First-principles data

polar orthorhombic ZrO₂ (space group 29) with cation-site Er at 6.25% and compensating O vacancies on 1.56% of the O sublattice ((001) film, εxx = εyy = +2%, single SQS cell (Zr₃₀Er₂O₆₃), lowest unconstrained switching pathway found, 32 f.u. switched) was studied in r²SCAN+rVV10 (remark: 4f levels left out), where its volume per cation at the transition state equals 35.31 Å³ and its computed band gap (at the transition state) equals 3.83 eV.

layered hexagonal GaN alloyed with Mg and Zr (16.7% and 16.7% of the cation sublattice, respectively), flat layers imposed (on a wurtzite-phase (0001) template at -2% epitaxial strain, single quasirandom Ga₃₂Mg₈Zr₈N₄₈ supercell) was studied in r²SCAN+rVV10, where its cell volume normalised by the number of cation sites equals 22.96 Å³, its c/a lattice parameter ratio equals 1.586 and its mean in-plane stress (tensile positive) equals -27.5 GPa.

Within r²SCAN+rVV10, Gd:HfO₂ in the antipolar Pbca phase, 6.25 cation% Gd, with compensating V_O on 1.56% of O sites (-2% biaxial strain relative to the polar phase's (111) plane, lowest-energy orientation for this phase, one Hf₃₀Gd₂O₆₃ SQS cell) is found to have a cell volume normalised by the number of cation sites of 32.67 Å³ and a mean in-plane stress (tensile positive) of -8.1 GPa.

layered hexagonal AlN alloyed with Zn and Ti (16.7% and 16.7% of the cation sublattice, respectively), flat layers imposed (on a wurtzite-phase (0001) template at -1% epitaxial strain, single quasirandom Al₃₂Zn₈Ti₈N₄₈ supercell) was studied in r²SCAN+rVV10, where its cell volume normalised by the number of cation sites equals 19.41 Å³, its c/a lattice parameter ratio equals 1.459 and its mean in-plane stress (tensile positive) equals -35.6 GPa.

tetragonal P42/nmc ZrO₂ with Tm substituting 6.25% of the cation sites and charge-compensating vacancies on 1.56% of the O sites (0 GPa, Zr₃₀Tm₂O₆₃ quasirandom supercell, single configuration) was studied in r²SCAN+rVV10, where its cell volume normalised by the number of cation sites equals 33.63 Å³.

antipolar o-Hf₀.₅Zr₀.₅O₂ (Pbca) with Ce substituted at 12.5% of the cation sites (+2% biaxial strain relative to the polar phase's (001) plane, lowest-energy orientation for this phase, one Hf₁₄Zr₁₄Ce₄O₆₄ SQS cell) was studied in r²SCAN+rVV10, where its cell volume normalised by the number of cation sites equals 34.96 Å³ and its mean in-plane stress (tensile positive) equals 7.1 GPa.

Within r²SCAN+rVV10, antipolar orthorhombic (Pbca) ZrO2 with Mg on 3.12% of the cation sites and W on 3.12% of the cation sites (stress-free, one quasi-random Zr30MgWO64 cell) is found to have a cell volume normalised by the number of cation sites of 33.46 Å³.

Within r²SCAN+rVV10, polar orthorhombic (Pca21) Hf0.5Zr0.5O2 with Gd on 12.5% of the cation sites and compensating vacancies on 3.12% of the O sites ((001) film at 0% biaxial strain, one quasi-random Hf14Zr14Gd4O62 cell, uniform polarization reversal with oxygen crossing the cation planes, through Pbcm) (remark: 4f levels left out) is found to have a volume per cation at the transition state of 33.95 Å³ and a computed band gap (at the transition state) of 3.65 eV.

Within r²SCAN+rVV10, antipolar orthorhombic (Pbca) HfO2 with Y on 12.5% of the cation sites and compensating vacancies on 3.12% of the O sites, with the dopants clustered on neighbouring sites (stress-free, Hf28Y4O62 cell) is found to have a cell volume normalised by the number of cation sites of 33.68 Å³.

Within r²SCAN+rVV10, polar orthorhombic HfO₂ with Ti substituting for 6.25% of the cations ((111) thin film, in-plane biaxial strain -2%, one Hf₃₀Ti₂O₆₄ quasirandom supercell, homogeneous ferroelectric switching along the polar/spacer layer-exchange path) is found to have a volume per cation at the transition state of 33.39 Å³ and a computed band gap (at the transition state) of 3.68 eV.

polar orthorhombic Hf₀.₅Zr₀.₅O₂ (space group 29) with cation-site Lu at 6.25% and compensating O vacancies on 1.56% of the O sublattice ((001) thin film, in-plane biaxial strain -2%, one Hf₁₅Zr₁₅Lu₂O₆₃ quasirandom supercell, homogeneous ferroelectric switching along the polar/spacer layer-exchange path) was studied in r²SCAN+rVV10, where its volume per cation at the transition state equals 32.81 Å³ and its computed band gap (at the transition state) equals 4.05 eV.

(Zn, Hf)-codoped w-Al₀.₇₅Sc₀.₂₅N with Zn on 8.33% and Hf on 8.33% of cation sites (zero stress, one Al₂₈Sc₁₂Hf₄Zn₄N₄₈ SQS supercell, best unconstrained minimum-energy path found for switching 48 f.u.) was studied in r²SCAN+rVV10, where its volume per cation at the transition state equals 23.60 Å³, its (c/a)_TS equals 1.510 and its computed band gap (at the transition state) equals 2.46 eV.